ordered GaP0.75As0.25 (space group No. 121) was studied in r2SCAN meta-GGA, where its length of lattice vector a equals 5.504 Å and its cell parameter along the c axis equals 11.01 Å.
Within r2SCAN meta-GGA, Ti2Si5C7 (space group No. 160) is found to have a length of lattice vector a of 3.142 Å and a cell parameter along the c axis of 54.59 Å.
Ni_Pt in PdPtFe5Mn (space group No. 38) (1-in-4 replacement) was studied in DFT (PBEsol), where its length of lattice vector a equals 3.038 Å, its unit cell dimension b equals 8.140 Å, its cell parameter along the c axis equals 8.055 Å, its mean dopant-site bond length (CN = 14) equals 2.662 Å and its per-atom volume change ΔV/V_0 equals -1.412 %.
Ge_Si in ZnCu2SiSe2Te2 (space group No. 42) (1-in-4 replacement) was studied in r2SCAN meta-GGA, where its length of lattice vector a equals 8.115 Å, its unit cell dimension b equals 8.235 Å, its cell parameter along the c axis equals 11.47 Å, its mean dopant-site bond length (CN = 4) equals 2.520 Å and its per-atom volume change ΔV/V_0 equals 0.666 %.
Within r2SCAN meta-GGA, Sn_Mg (site 3 of 3) in AlAg6Mg5 (space group No. 12) (1-in-10 replacement) is found to have a length of lattice vector a of 8.156 Å, a unit cell dimension b of 13.76 Å, a cell parameter along the c axis of 4.611 Å, a mean dopant-site bond length (CN = 14) of 3.100 Å and a per-atom volume change ΔV/V_0 of 1.190 %.
Within HSE06 hybrid DFT, Hg_Tl in TlRbI2 (space group No. 160) (1-in-7 replacement) is found to have a length of lattice vector a of 5.026 Å, a cell parameter along the c axis of 26.18 Å, a mean dopant-site bond length (CN = 6) of 3.444 Å and a per-atom volume change ΔV/V_0 of -1.262 %.
Pd substituting for Cu in Sc4Rh2AuCu (space group R-3m) (1 in 4) was studied in r2SCAN meta-GGA, where its length of lattice vector a equals 4.617 Å, its cell parameter along the c axis equals 22.67 Å, its mean dopant-site bond length (CN = 8) equals 2.819 Å and its per-atom volume change ΔV/V_0 equals 0.341 %.
GaIn7PAs7 (space group No. 1) was studied in r2SCAN meta-GGA, where its length of lattice vector a equals 4.252 Å, its unit cell dimension b equals 7.375 Å and its cell parameter along the c axis equals 14.61 Å.
Within r2SCAN meta-GGA, a substitutional vanadium impurity at the Nb site (next to 2 Mo, 4 Nb and 8 Ti) in Mo2Nb5Ti5 (space group No. 12) (6.67% V doping) is found to have a length of lattice vector a of 9.651 Å, a unit cell dimension b of 4.608 Å, a cell parameter along the c axis of 9.823 Å, a mean dopant-site bond length (CN = 14) of 2.974 Å and a per-atom volume change ΔV/V_0 of -0.802 %.
Within r2SCAN meta-GGA, Sr_La in BiYLa (space group No. 139) (1-in-10 replacement) is found to have a length of lattice vector a of 4.562 Å, a cell parameter along the c axis of 17.99 Å, a mean dopant-site bond length (CN = 8) of 3.413 Å and a per-atom volume change ΔV/V_0 of 0.544 %.
Within DFT (PBEsol), Ga_Si (5-fold site) in IrThSi3 (space group No. 107) (-2% biaxial strain in the (001) plane (indexed on the ordered cell), 6.67% Ga doping) is found to have a length of lattice vector a of 4.152 Å, a cell parameter along the c axis of 9.890 Å, a mean dopant-site bond length (CN = 5) of 2.555 Å and a per-atom volume change ΔV/V_0 of 0.516 %.
Na_Ir in L10 IrNb (1-in-16 replacement) was studied in r2SCAN meta-GGA, where its length of lattice vector a equals 2.880 Å, its cell parameter along the c axis equals 3.863 Å, its mean dopant-site bond length (CN = 12) equals 2.908 Å and its per-atom volume change ΔV/V_0 equals 1.128 %.